## methylated amorphous SiO2 as a model for SiOCH, with 2.8 Si–CH3 nm⁻² and 1.4 OH nm⁻², reaction O-H* + Ru(cymene)(chd) → O-Ru(chd)(cymene·H)* (Ru(cymene)(chd) = (1,3-cyclohexadiene)(p-cymene)ruthenium) at a full inhibitor layer of acetic acid (bound by AcOH + OH* → C2H3O2* + H2O; 0.7 per nm²), supercell area 1.45 nm², p_gas = 10 Pa
transition-state theory on rev-vdW-DF2//r²SCAN+rVV10 results
remark: not checked against measurements; an unconfirmed saddle; one patch of a glass that a learned potential made; the slab may have a lower form; with estimated vibrations
log10 of the rate constant of the reaction from the adsorbed state in s⁻¹ (250 °C): -7.8

## β-Si3N4(0001) with 6.0 OH and 6.0 NH per nm², reaction N-H* + Hf(NO3)4 → N-Hf(NO3)3* + HNO3, 1.50 nm² cell, gas at 10 Pa
transition-state theory on optB88-vdW//r²SCAN+rVV10 results
remark: r2SCAN+rVV10 missed its lab check on sticking probabilities; includes a surface proton's move; other bonds change too; the slab has a lower form; with estimated vibrations
log10 of the rate constant of the reaction from the adsorbed state in s⁻¹ (250 °C): -8.1

## clean Ru(0001), reaction [C6H15O3Si]* + Hf(OtBu)4 → OtBu* + [C6H15O3Si]Hf(OtBu)3* (Hf(OtBu)4 = tetrakis(tert-butoxo)hafnium) at a full inhibitor layer of trimethoxy(propyl)silane (bound by Si(nPr)(OMe)3 → SiC6H15O3* + ½ H2; 1.9 per nm²), supercell area 1.57 nm², p_gas = 10 Pa
transition-state theory on optB88-vdW//r²SCAN+rVV10 results
remark: not checked against measurements; a structure isn't fully relaxed; from a constrained structure, not a true saddle; with estimated vibrations
log10 of the rate constant of the reaction from the adsorbed state in s⁻¹ (250 °C): -15.9

## amorphous HfO2 surface bearing 6.7 OH groups per nm², reaction Hf(NEtMe)4 → HfC12H32N4(H)* (in which the surface's O-H bond parts, with what it took from the surface in brackets; Hf(NEtMe)4 = tetrakis(ethylmethylamido)hafnium) at a full inhibitor layer of trimethoxy(propyl)silane (bound by Si(nPr)(OMe)3 + H* → SiC5H13O2* + CH4O; 2.5 per nm²), less one molecule per cell,, supercell area 1.19 nm², p_gas = 10 Pa
transition-state theory on HSE06-D3(BJ)//r²SCAN+rVV10 results
remark: not checked against measurements; crowded by its periodic images; one patch of a glass that a learned potential made; with estimated vibrations
log10 of the rate constant of the reaction from the adsorbed state in s⁻¹ (250 °C): 6.7

## bare W(110), reaction Hf(NMe2)4 → Hf(NMe2)3* + NMe2* (Hf(NMe2)4 = tetrakis(dimethylamido)hafnium) at a full inhibitor layer of benzenethiol (bound by PhSH → C6H5* + S* + ½ H2; 2.0 per nm²), 1.48 nm² cell, gas at 10 Pa
transition-state theory on optB88-vdW//r²SCAN+rVV10 results
remark: not checked against measurements; the inhibitors move aside, over an unknown barrier; with estimated vibrations
log10 of the rate constant of the reaction from the adsorbed state in s⁻¹ (250 °C): -5.3

## amorphous Al2O3 surface bearing 7.2 OH groups per nm², reaction O-H* + MoCl5 → O-MoCl4* + HCl at a full inhibitor layer of pivalic acid (bound by tBuCOOH + OH* → C5H9O2* + H2O; 3.6 per nm²), less one molecule per cell,, supercell area 1.11 nm², p_gas = 10 Pa
transition-state theory on rev-vdW-DF2//r²SCAN+rVV10 results
remark: not checked against measurements; from a constrained structure, not a true saddle; one patch of a glass that a learned potential made; the slab has a lower form; the true top may be higher; with estimated vibrations
log10 of the rate constant of the reaction from the adsorbed state in s⁻¹ (400 °C): 2.2

## amorphous TiO2 surface bearing 4.1 OH groups per nm², reaction O-[C5H13O2Si]* + MoCl5 → O-MoCl4* + [C5H13O2Si]Cl* at a full inhibitor layer of trimethoxy(propyl)silane (bound by Si(nPr)(OMe)3 + H* → SiC5H13O2* + CH4O; 2.0 per nm²), less one molecule per cell,, supercell area 1.46 nm², p_gas = 10 Pa
transition-state theory on HSE06-D3(BJ)//r²SCAN+rVV10 results
remark: not checked against measurements; from a constrained structure, not a true saddle; one patch of a glass that a learned potential made; the true top may be higher; with estimated vibrations
log10 of the rate constant of the reaction from the adsorbed state in s⁻¹ (400 °C): 4.1